hybrid DFT (HSE06) run on monoclinic HfO2 (space group P21/c), Ca interstitial migration, path: the lowest for long-range travel within one plane, charge +2 (remark: a rival form or path lies close; not checked against measurements) finished: migration volume ΔVm = ∂Em/∂P = 8.9 Å^3, ∂Em/∂ε_biax in the (001) plane, tensile strain positive = -45 meV/%, strain sensitivity of the diffusion (migration) barrier, ∂Em/∂ε, uniaxial stress along [100], tension positive = -73 meV/%